DFT results

| Crystal | System | Theory | Remark | Result |
|---|---|---|---|---|
| Ti(CH3CH(CH3)O)2(NH3) adsorbed on N/Ti-terminated TiN(100) | - | rev-vdW-DF2 | this method missed its lab check | reaction energy of formation from solid titanium and the gases CH4, H2O, NH3 and H2 -0.09 eV |
| Rh(cod)Cp adsorbed on Rh(111) precovered with 5.7 NH per nm² | 1.57 nm² cell, cod: 1,5-cyclooctadiene | r2SCAN+rVV10//rev-vdW-DF2 | the same calculation in rev-vdW-DF2 missed its lab check on clean surfaces; the slab's lower magnetic state isn't used | formation energy (against Rh(cod)Cp(g)) -1.28 eV |
| Sc(cyclo[CCHCHCHCH]) adsorbed on Sc/Si-terminated ScSi(010) (axes c < a < b) | - | rev-vdW-DF2 | this method missed its lab check; the program warned about an electronic state | ΔE_f (vs. Sc(s), CH4(g), H2(g)) 4.76 eV |
| Al/Co-terminated CoAl(110) with adsorbed CH3C(N)NH | - | rev-vdW-DF2 | this method missed its lab check | ΔE_form with CH4, NH3 and H2 gases as the energy reference 1.28 eV |